Calculated properties

## ZrAuGa (F-43m), temperature: 300
r²SCAN results
lattice thermal conductivity along c at 300 K by the Boltzmann equation in r2SCAN: 15.56 W/(m K)